Calculated properties

DFT (r2SCAN) predicts that HgZnSe2 in Cm (+1.5% uniaxial strain along [11-20], other dimensions held) has an E_strain of 1.417 meV per atom and a uniaxial stress (tension positive) of 1.234 GPa. DFT (PBEsol) gives LaCoGa₂ in #63 a density of states N(E) averaged over approximately EF ± 0.2 eV of 0.963 states/eV per atom. WC predicts that CoCuInSb in #10 (ε = +1.6% along [010], all other strain components zero) has a density of states N(E) averaged over approximately EF ± 0.2 eV of 0.543 states/eV per atom. r2SCAN+rVV10 gives LiNbO3-type MgTiO3 in R3c (-2% biaxial strain in the (0001) plane) an electron band mass of 1.83 mₑ. hybrid DFT (HSE06) predicts that LiAgAl2Sn2Se8 in Imm2 (+1.5% uniaxial strain along [001], other dimensions held) has a calculated energy band gap of 0.80 eV. DFT (r2SCAN) gives KH2OCl in Pmma a formation energy per atom of -1.49 eV atom⁻¹. MACE-MPA-0 (machine-learned potential) predicts that Zr₃TaC₂ in #12 has an average volume per atom of 16.2 Å3/atom. HSE12s predicts that MnCo3Fe2Ni2 in P-4m2 (on the lattice of MnCo3Pt2Ni2) has a net magnetization of 2.27 Bohr magnetons per atom. PET-MAD-S 1.6 (machine-learned potential) predicts that rutile-type tungsten dioxide has a c44 of 156.6 GPa and a Hill-averaged Poisson ratio of 0.267. SevenNet-l3i5 (machine-learned potential) predicts that NaBa₂O₆I in #225 has a polycrystalline longitudinal elastic wave velocity vl of 4.883 km s⁻¹, a polycrystalline shear wave velocity of 2.779 km s⁻¹ and a Debye temperature (elastic) of 371.7 K. DFT (PBEsol) predicts that Pd5ZnBi in P4/mmm has a bulk modulus B0 of 150 GPa. DFT (PBEsol) gives KNa₂P in #59 a bulk modulus B0 of 18 GPa.